compound & symmetry & system & method & remark & result & observed \\
\hline
VTiCN & No. 123 & uniaxial strain ε = -2% along [001] & DFT (PBEsol) & - & density of states N(E) averaged over approximately E$_{F}$ ± 0.2 eV 0.519 states/eV per atom; avg. Fermi velocity v$_{F}$ 5.036 10⁵ m/s; tension-positive uniaxial stress -13.75 GPa & - \\
Re$_{4}$S$_{3}$Se$_{3}$Te$_{2}$ & No. 6 & - & LAK & - & density of states N(E) averaged over approximately E$_{F}$ ± 0.4 eV 0.249 states/eV per atom & - \\
HfSiO$_{4}$ (hafnium(IV) silicate) & No. 216 & - & GW (G0W0@LDA) & - & computed bandgap 7.36 eV & HfSiO4 (amorphous): band gap 6.0 eV \\
Mg$_{7}$Nb$_{4}$V$_{2}$ & No. 166 & - & DFT (PBE) & - & formation energy from the elements 0.44 eV per atom & - \\
BaSrZn$_{2}$Ge$_{2}$ & No. 187 & - & DFT (PBE) & - & density of states N(E) averaged over approximately E$_{F}$ ± 0.2 eV 0.356 states/eV per atom; Hill-averaged shear modulus G$_{H}$ 29.00 GPa; E$_{VRH}$ 70.19 GPa; single-crystal elastic constant C11 95.40 GPa; single-crystal elastic constant C12 26.54 GPa; single-crystal elastic constant C13 13.92 GPa & - \\
CuNi$_{4}$GaSe$_{8}$ & No. 216 & (110) plane strained biaxially by +1.5% & MACE-MPA-0 (machine-learned potential) & - & E$_{strain}$ 3.080 meV atom⁻¹; mean in-plane stress σ$_{∥}$ (positive = tensile) 1.689 GPa & - \\
Ti$_{2}$AlC MAX phase & No. 194 & - & BLYP & - & volume 14.5 A^3/atom & - \\
KScTi$_{2}$O$_{6}$ & No. 38 & in the KScZr$_{2}$O$_{6}$ lattice & r2SCAN meta-GGA & - & computed bandgap 2.74 eV & - \\
Al2AsSb & P-4m2 & +1% biaxial strain in the (001) plane & DFT (PBEsol) & without LO-TO splitting & highest Γ-point phonon frequency 350 1/cm & - \\
ordered W$_{0.5}$Mo$_{0.5}$Te$_{2}$ & No. 164 & (0001) plane strained biaxially by +1.5% & DFT-LDA & - & computed smallest direct gap 0.790 eV & - \\
In$_{2}$AlSb$_{3}$ & No. 156 & - & PET-OMAD-S (machine-learned potential) & - & volume 32.7 A^3/atom & - \\
Au$_{2}$ZnSnTe$_{4}$ & No. 121 & - & DFT (PBEsol) & - & density of states at the Fermi level 0.204 states/eV per atom & - \\